Simulation summary

crystal, space group, system, functional, result
Cd₂ZnSeS₂, Cmc2₁, -, HISS, calculated band gap 2.72 eV
Ta₂Ni₄Al₅Ge, I4/mmm, -, DFT-r2SCAN, energy of formation -0.45 eV/atom
Ga₂Al₄N₃As₃, Cm, -0.8% uniaxial strain along [100], DFT (LDA), volume 15.6 Å³/atom
Ti3Si5, P-62m, -, DFT-PBEsol, energy of formation -0.53 eV/atom
B₄N₂PAs, P3m1, -, revTPSS, density of states within about 0.2 eV of the Fermi level 0.072 states/eV per atom
AgIn₂PSe₂, I4̄m2, -1% biaxial strain in the (001) plane, DFT-HSE06, lowest optical phonon at the zone centre (negative if imaginary) 34.93 cm⁻¹
Pd₃AgCu₂, P4/mmm, -, PET-OMAD-S (machine-learned potential), shear modulus (Hill average) 40.85 GPa; Young's modulus (Hill average) 112.8 GPa; elastic constant C11 191.8 GPa; elastic constant C12 126.0 GPa; elastic constant C13 153.3 GPa; elastic constant C33 164.4 GPa
1T-SiTe2, P-3m1, -, r2SCAN+D3(BJ), volume 27.8 Å³/atom